[r2SCAN+D4] Nb3Te2Br4 in P-1, No. 2, (1 0 -1) face: E_surf = 0.2 J/m^2
[DFT-r2SCAN] barium nitridoborate in Pm-3m, No. 221, (3 2 1) face (remark: perhaps lowered by a distortion): E_surf = 0.7 J/m^2
[DFT-r2SCAN] MgCuZn in Imma, No. 74, (2 1 1) face: E_surf = 1.3 J/m^2
[DFT-r2SCAN] Au5Zn in R32, (10-14) surface: E_surf = 0.8 J/m^2
[r2SCAN+rVV10] VMnP in P4/nmm, No. 129, (1 1 2) face: E_surf = 2.1 J/m^2
[r2SCAN+D4] antimony sulfoiodide in P-3m1, No. 164, (0001) face: E_surf = 0.1 J/m^2
[DFT-r2SCAN] Hg2CdSeS2 in Imm2, No. 44, (1 0 0) face: E_surf = 0.3 J/m^2
[DFT-r2SCAN] Ru2AlAs in P2_1, No. 4, (0 0 1) face (remark: may be polar): E_surf = 1.9 J/m^2
[DFT-r2SCAN] Ba3Ca2Ge3 in Cmcm, No. 63, (1 3 0) face: E_surf = 0.5 J/m^2
[DFT-r2SCAN] BiMn7O12 in C2/m, (321) surface: E_surf = 1.1 J/m^2
[DFT-r2SCAN] LiBiS2 in Fdd2, No. 43, (1 1 0) face: E_surf = 0.3 J/m^2
[r2SCAN+rVV10] lithium gallium selenide in P-4m2, No. 115, (0 0 1) face (remark: may be polar): E_surf = 1.2 J/m^2
[r2SCAN+rVV10] Mg4In3Al5S16 in P-1, No. 2, (1 2 1) face: E_surf = 0.7 J/m^2
[r2SCAN+rVV10] GdAgHg7Cd3Te4Se8 in P1, No. 1, (1 1 0) face: E_surf = 0.3 J/m^2
[DFT-r2SCAN] Ca3AsTe in I4/mmm, No. 139, (0 0 1) face: E_surf = 0.3 J/m^2
[DFT-r2SCAN] eta-W6Fe6C, (1 1 0) face: E_surf = 3.2 J/m^2
[DFT-r2SCAN] Zn12As7Te2 in Cm, No. 8, (2 0 -1) face: E_surf = 0.5 J/m^2
[DFT-r2SCAN] Ti2TaNbC4 in P2/c, No. 13, (1 2 1) face: E_surf = 1.7 J/m^2
[DFT-r2SCAN] Ca4Sb3 in I-43d, No. 220, (1 0 0) face: E_surf = 0.6 J/m^2
[DFT-r2SCAN] Zn8Be8Ge15OsN32 in P-4, (110) surface: E_surf = 1.9 J/m^2
[DFT-r2SCAN] BaTcO3 in Pm-3m, No. 221, (1 0 0) face: E_surf = 1.3 J/m^2
[DFT (LDA)] LaPt2Au3 in Imm2, No. 44, (0 1 1) face: E_surf = 1.5 J/m^2
[DFT-r2SCAN] D019 YAl3 in P63/mmc, (0001) surface: E_surf = 1.4 J/m^2
[DFT-r2SCAN] SiSBr2 in C2/c, No. 15, (0 1 0) face: E_surf = 0.0 J/m^2
[r2SCAN+rVV10] InGa3S6 in Pc, No. 7, (3 1 -1) face: E_surf = 0.6 J/m^2
[DFT-r2SCAN] ZrW2N4 in Pbcn, No. 60, (0 0 1) face: E_surf = 2.7 J/m^2
[DFT-r2SCAN] RhSn in P6/mmm, No. 191, (20-21) face: E_surf = 1.3 J/m^2
[DFT-r2SCAN] chromium in Im-3m, No. 229, (2 1 1) face: E_surf = 2.9 J/m^2 [expt.: Cr (Im-3m): mean surface energy = 2.3 J/m² (solid-vapor, at the melting point)]
[DFT-r2SCAN] lanthanum tungsten nitride in Pna2_1, No. 33, (0 1 0) face: E_surf = 1.4 J/m^2
[r2SCAN+rVV10] Ca3Mg5F16 in C2/c, No. 15, (3 1 -1) face: E_surf = 0.9 J/m^2
[DFT-r2SCAN] LuY4Co4Al3 in Cmcm, No. 63, (0 1 0) face: E_surf = 1.3 J/m^2
[r2SCAN+rVV10] PtTe4 in P2/m, No. 10, (1 0 0) face: E_surf = 0.3 J/m^2